{"compound": "substitutional P on the Sc site at the Σ5 (310)[001] symmetric tilt grain boundary in L1₂-ordered Al3Sc", "system": "one solute atom per 1.06 nm²", "method": "RPBE", "remark": "not checked against measurements; the solute relaxes over 1 Å off that site", "segregation energy from a substitutional site in bulk Al3Sc (negative if bound) (most stable site) [eV]": -1.36}